First-principles data

1. amorphous SiO2 with 4.1 OH per nm², reaction [CH3O3S]* + Ru(EtCp)2 → EtCp* + [CH3O3S]Ru(EtCp) (Ru(EtCp)2 = bis(ethylcyclopentadienyl)ruthenium) at a full inhibitor layer of methanesulfonic acid (bound by MeSO3H + OH* → CH3SO3* + H2O; 3.4 per nm²), 1.45 nm² cell, gas at 10 Pa: transition-state theory on rev-vdW-DF2//r²SCAN+rVV10 (remark: not checked against measurements; from a constrained structure, not a true saddle; one patch of a glass that a learned potential made; the constraint may raise the top; the slab has a lower form; with estimated vibrations) log10 of the surface reaction rate constant relative to the adsorbed state, k in s⁻¹, T = 250 °C -24.4